First-principles data

## In-Ga-Zn oxide (amorphous, 4:1:1 metal atomic ratio), Zn atom (bonded to 4 O at 1.89 to 2.09 Å), defect-free, quenched sample 4
r²SCAN with semicore states results
remark: such values missed their lab check; a learned potential made the glass; the sign means little, as η is near 1
quadrupole coupling C_Q of ⁶⁷Zn: -23.7 MHz

## BN (space group F4̄3m), lanthanum atom occupying a boron lattice site, neutral
PBEsol (partly with r²SCAN force constants) + T-matrix and Boltzmann transport results
remark: the same calculation in r2SCAN missed its lab check; from a small supercell, whose images affect the defect strongly
lattice thermal conductivity at 300 K (1e17 defects/cm³): 861 W/(m K)
lattice thermal conductivity at 300 K (1e18 defects/cm³): 818 W/(m K)
lattice thermal conductivity at 300 K (1e19 defects/cm³): 637 W/(m K)
lattice thermal conductivity at 300 K (1e20 defects/cm³): 257 W/(m K)
lattice thermal conductivity at 300 K (1e21 defects/cm³): 57.8 W/(m K)

## isolated Ga⁰–Ba⁰ atom pair, lowest electronic state found, relative to the separate atoms
scalar-relativistic PBE0 results
remark: not checked against measurements
interaction energy (2.2 Å apart): 1.761 eV
interaction energy (2.4 Å apart): 0.284 eV
interaction energy (2.6 Å apart): -0.528 eV

## clean monoclinic HfO₂(1̄11) slab, C atom (bonded to 3 H and O) of intact adsorbed MeOH, coverage 0.76 per nm²
r²SCAN+rVV10 results
bond length C-H: 1.09 Å
bond length C-O: 1.43 Å
height above the adsorbate-free surface's top heavy atom: 1.8 Å